Simulation summary

Within r2SCAN, InBa2O3F (P4/nmm) is found to have an elastic constant C11 of 147 GPa, an elastic constant C12 of 75.0 GPa, an elastic constant C13 of 61.7 GPa, an elastic constant C33 of 129 GPa, an elastic constant C44 of 32.6 GPa and an elastic constant C66 of 53.9 GPa. Ni5Fe2Zr2 (C2/m) was studied in r2SCAN, where its elastic constant C44 equals 98.6 GPa, its elastic constant C55 equals 25.6 GPa, its elastic constant C66 equals 81.5 GPa, its elastic constant C15 equals -11.4 GPa, its elastic constant C25 equals 19.7 GPa and its elastic constant C35 equals -0.2 GPa.